Calculations on ordered MoSe1.5S0.5 in P-6m2 (T = 600 K) with r2SCAN+rVV10 yield a median heat-carrier MFP of 65 nm, a median v_g of heat-carrying phonons of 3.1 km/s and a median lifetime of the phonons responsible for heat conduction of 17 ps. With r2SCAN+rVV10, we obtain for SbScSe3 in R3m (T = 600 K) a median heat-carrier MFP of 20 nm, a median v_g of heat-carrying phonons of 2.0 km/s and a median lifetime of the phonons responsible for heat conduction of 7.4 ps. With r2SCAN+rVV10, we obtain for ordered Sc2Te2.5S0.5 in C2/m (T = 300 K) a median heat-carrier MFP of 27 nm, a median v_g of heat-carrying phonons of 1.8 km/s and a median lifetime of the phonons responsible for heat conduction of 15 ps. With r²SCAN, we obtain for AlO6Y3 in Cmc2_1 (T = 300 K) a median heat-carrier MFP of 42 nm, a median v_g of heat-carrying phonons of 3.5 km/s and a median lifetime of the phonons responsible for heat conduction of 9.4 ps. Calculations on Cr3Mg2S8Ti in R-3m (T = 300 K) with r²SCAN yield a median heat-carrier MFP of 120 nm, a median v_g of heat-carrying phonons of 3.4 km/s and a median lifetime of the phonons responsible for heat conduction of 30 ps. Calculations on CsErS2 in R-3m (at 600 K) with r2SCAN+rVV10 yield a median heat-carrier MFP of 13 nm, a median v_g of heat-carrying phonons of 2.0 km/s and a median lifetime of the phonons responsible for heat conduction of 5.6 ps. With r²SCAN, we obtain for Cu3NbS2Te2 in Cmm2 (T = 600 K) a median heat-carrier MFP of 35 nm, a median v_g of heat-carrying phonons of 1.9 km/s and a median lifetime of the phonons responsible for heat conduction of 18 ps. Calculations on Ca2ScVO6 in P21/c (at 300 K) with r²SCAN yield a median heat-carrier MFP of 3.8 nm, a median v_g of heat-carrying phonons of 3.3 km/s and a median lifetime of the phonons responsible for heat conduction of 1.3 ps.